Simulation summary

## Ag₂CuAl₄ (Imm2)
PET-OMat-S (machine-learned potential) results
volume: 15.9 Å³/atom